{"formula": "ordered Hf0.5Zr0.5O2", "sg": "#7", "case": "defect pair of a fluorine atom occupying an oxygen lattice site and a lanthanum atom occupying a hafnium lattice site, polar orthorhombic phase, Hf and Zr in alternate (001) planes, charge 0, on the O site with 2 Hf at 2.04 to 2.13 Å and 1 Zr at 2.17 Å, atom: Hf with 6 O at 2.08 to 2.23 Å and 1 F at 2.10 Å, 2.1 Å from the defect", "xc": "r2SCAN ΔSCF", "remark": "such values missed their lab check, which had only other elements; the frozen core may make Hf's shifts 10 to 20% too large", "Hf 4f core-level shift (CLS) referenced to the ideal bulk crystal [eV]": 0.30, "initial-state component of the hafnium 4f XPS chemical shift, referenced to the defect-free host [eV]": 0.26, "final-state relaxation contribution to the Hf 4f BE shift from the perfect-lattice value [eV]": 0.04}
{"formula": "a-InGaZnO (In:Ga:Zn = 1:4:1)", "case": "O atom (of a hydroxyl; neighbours Ga at 1.93 Å (which has 5 O), In at 2.30 Å (6 O); H at 0.967 Å; 0.97 Å from the defect) at interstitial H (charge +1; as a hydroxyl; nearest metals Ga at 2.4 Å, In at 2.8 Å, Ga at 2.8 Å, Ga at 3.0 Å and In at 3.1 Å)", "xc": "LAK ΔSCF on r2SCAN geometries", "remark": "a learned potential made the glass; without the cell's charged background, about 0.2 eV higher per unit of positive charge", "O 1s BE shift vs. mean O BE of the defect-free film [eV]": 1.58}